Calculated properties

A surface Ti atom (bonded to 5 O, and to I of the adsorbate; 0.6 Å below the adsorbate-free surface's top heavy atom) beside reacted SiH2I2 (split into H2ISi (on O and Ti) and I (on Ti)) on bare anatase TiO2(101) (coverage 0.86 per nm²) was studied in HSE06 ΔSCF on r2SCAN+rVV10 geometries (remark: its lab check passed, but had no case like this; its calibration, in a metal, may not carry over; other products may be lower; less sure for a transition metal in a compound), where its binding energy Eb of the titanium 2p3/2 level with respect to the vacuum level of the surface without adsorbates (calibrated to one measured line) equals 463.42 eV.

A surface Ti atom (bonded to 8 Si, and to N of the adsorbate; 0.1 Å below the adsorbate-free surface's top heavy atom) beside intact adsorbed NH on bare C54-phase TiSi2(001) (θ = 0.64 nm⁻²) was studied in r2SCAN ΔSCF on r2SCAN+rVV10 geometries (remark: its lab check passed, but had no case like this; the thin slab distorts; the surface is metastable, as it has a lower form; its calibration, in a metal, may not carry over), where its Ti 2p3/2 binding energy (referenced to the Fermi level, calibrated to one measured line) equals 453.81 eV.

A surface Ti atom (bonded to 5 N, and to Zn of the adsorbate; 0.1 Å below the adsorbate-free surface's top heavy atom) beside the adsorbed product of the step ZnEt* → Zn* + Et* (earlier: ZnEt2 dissociates at its bond to Et) on bare TiN(100) (coverage 0.86 per nm²) was studied in PBEsol ΔSCF on r2SCAN+rVV10 geometries (remark: its lab check passed, but had no case like this; its calibration, in a metal, may not carry over; the product may have lower forms), where its Ti 2p3/2 binding energy (referenced to the Fermi level, calibrated to one measured line) equals 454.78 eV.

A Ti atom (bonded to 1 H at 1.82 Å and 3 N at 2.05 to 2.11 Å; bonded to the added H; in the electrode's outer plane that the polarization points towards) at interstitial H (1.8 Å into the orthorhombic Hf0.5Zr0.5O2 from the electrode's outer plane that the polarization points towards) in a stack of Hf0.5Zr0.5O2 (orthorhombic) between TiN(111) contacts was studied in r2SCAN ΔSCF (remark: atoms' shifts narrowly missed their lab check; one small model of the interface; the stack's own moments are left out), where its Ti 2p3/2 BE (vs. EF, calibrated to one measured line) equals 454.63 eV and its Ti 2p XPS chemical shift from the mean line of the electrode interior in the defect-free stack equals -0.48 eV.